DFT results

- CuPt-type In0.5Ga0.5P, -0.75% equibiaxial strain in (0001): HSE06@PBE computed band-gap energy 1.30 eV [experiment: unstrained In0.5Ga0.5P (R3m): band gap 1.8 eV (spontaneously ordered sample, approximate value)]
- AlGaMgS4 in R3m: GGA-PBE heat of formation -0.90 eV per atom
- perovskite LaInO3, uniaxially strained by +1.5% along [010]: MACE-MPA-0 (machine-learned potential) energy relative to the unstrained structure 1.225 meV atom⁻¹, uniaxial stress (tension positive) 1.779 GPa
- AlVSe4 in I-4: GGA-PBEsol (remark: without LO-TO splitting) ω_max(Γ) 377 1/cm